Simulation summary

| Crystal | Case | Method | Remark | Result |
|---|---|---|---|---|
| non-crystalline InGaZnO4 | In atom (bonded to 5 O; 3.82 Å from the defect) at interstitial H (charge -1; as H on metal; nearest metals Zn at 1.7 Å, Zn at 1.7 Å, Zn at 2.6 Å, Zn at 2.8 Å and Zn at 3.3 Å) | r2SCAN meta-GGA | such values missed their lab check, which had only other elements; a learned potential made the glass; usually not the lowest form at this charge; includes a lasting rearrangement of the glass | indium-115 quadrupolar coupling C_Q -211 MHz; quadrupole asymmetry parameter η 0.83 |
| amorphous mixed oxide of indium, gallium and zinc in the atomic proportions 2:3:1 | In atom (bonded to 6 O; 3.54 Å from the defect) at an O vacancy (charge +2; the missing O was bonded to 1 In and 2 Ga; nearest metals Ga at 2.2 Å, In at 2.3 Å, Ga at 2.4 Å, Ga at 3.4 Å and Zn at 3.5 Å) | LAK on r2SCAN geometries | such values missed their lab check, which had only other elements; a learned potential made the glass | indium-115 quadrupolar coupling C_Q -99 MHz |
| a-In-Ga-O (cation ratio In:Ga = 1:2) | In atom (bonded to 5 O; 3.34 Å from the defect) at interstitial H (charge -1; as H on metal; nearest metals In at 1.8 Å, Ga at 1.9 Å, Ga at 3.2 Å, In at 3.3 Å and Ga at 3.7 Å) | r2SCAN meta-GGA | such values missed their lab check, which had only other elements; a learned potential made the glass; usually not the lowest form at this charge | indium-115 quadrupolar coupling C_Q 141 MHz; quadrupole asymmetry parameter η 0.76 |
| amorphous In-Ga-Zn oxide (In:Ga:Zn = 10:1:1) | In atom (bonded to 5 O at 2.06 to 2.29 Å), defect-free, quenched sample 1 | HSE06 on r2SCAN geometries | such values missed their lab check, which had only other elements; a learned potential made the glass; the sign means little, as η is near 1 | indium-115 quadrupolar coupling C_Q 190 MHz |
| amorphous In-Ga-Zn oxide (In:Ga:Zn = 2:1:1) | In atom (bonded to 5 O at 2.04 to 2.18 Å), defect-free, quenched sample 6 | LAK on r2SCAN geometries | such values missed their lab check, which had only other elements; a learned potential made the glass | indium-115 quadrupolar coupling C_Q 255 MHz |
| amorphous mixed oxide of indium, gallium and zinc in the atomic proportions 3:1:1 | In atom (bonded to 5 O; 2.71 Å from the defect) at an O vacancy (charge +2; the missing O was bonded to 3 In; nearest metals In at 2.2 Å, In at 2.2 Å, In at 2.7 Å, In at 3.4 Å and In at 3.6 Å) | LAK on r2SCAN geometries | such values missed their lab check, which had only other elements; a learned potential made the glass; includes a lasting rearrangement of the glass | indium-115 quadrupolar coupling C_Q -239 MHz |
| a-In-Ga-O (cation ratio In:Ga = 3:1) | In atom (bonded to 4 O; 2.60 Å from the defect) at interstitial H (charge -1; as a hydroxyl; nearest metals In at 2.6 Å, In at 2.8 Å, In at 2.8 Å, In at 2.9 Å and Ga at 3.0 Å) | r2SCAN meta-GGA | such values missed their lab check, which had only other elements; a learned potential made the glass; the structure isn't a minimum in HSE06; it may ionize in a larger cell; metals trap two of the electrons, and in HSE06 such forms are almost never as stable as charge +1; includes a lasting rearrangement of the glass | indium-115 quadrupolar coupling C_Q -259 MHz; quadrupole asymmetry parameter η 0.05 |
| non-crystalline In2O3 | In atom (bonded to 5 O at 2.06 to 2.20 Å), melt-quench model no. 3, without defects | r2SCAN with semicore states | such values missed their lab check, which had only other elements; a learned potential made the glass; the sign means little, as η is near 1 | indium-115 quadrupolar coupling C_Q 163 MHz |